{"formula": "(001)-oriented epsilon-dititanium nitride surface", "case": "7.5 Å film", "xc": "r2SCAN+rVV10", "work function Φ [eV]": 3.26}
{"formula": "ordered W₀.₁₂₅Mo₀.₈₇₅N", "sg": "No. 25", "case": "substitutional P impurity at the N site (site 3 of 4), 12.5% P", "xc": "r²SCAN", "density of states within about 0.4 eV of the Fermi energy [states/eV per atom]": 0.413}